DFT results

[WC] Tl6Zr (Fm-3m), constrained to the ZrIn6 lattice (remark: doubtful): density of states within about 0.2 eV of the Fermi level = 0.446 states/eV per atom
[PBEsol] RaCr2Bi2 (I4/mmm), at 0.5 GPa: net moment = 0.00 μB/atom
[PBEsol] Ni3Pt2Co2 (Cm): density of states within about 0.2 eV of the Fermi level = 1.088 states/eV per atom, spin polarisation near the Fermi level = -67.18 %, largest spin moment on one atom = 1.849 μB
[PET-OMAD-S (machine-learned potential)] GaZnY (Imm2): volume = 19.2 Å³/atom
[vdW-DF3-opt2] CH3Cl (Cmc21), at 4.5 GPa: volume = 9.0 Å³/atom
[rVV10] Sn6H16O4P2 (P-1), +1.5% isotropic strain within the (100) plane (remark: doubtful: it relaxed to a cell whose proportions differ from the given one's by over 8%): calculated band gap = 1.91 eV
[r2SCAN+rVV10] GaPd6Ba2As (R-3m), uniaxial strain ε = -0.5% along [0001] (remark: doubtful: the average over energy may be far from the value at the Fermi level itself, and can even change the other way): density of states within about 0.2 eV of the Fermi level = 0.289 states/eV per atom
[PBEsol] Tl4Hg2SeS (P2/m) (remark: without LO-TO splitting): top optical phonon = 162 cm-1